r²SCAN predicts that a (11-20) slab of GaCuZr (P-6m2) (6.2 Å film) has a density of states within about 0.2 eV of the Fermi level of 0.698 states/eV per atom.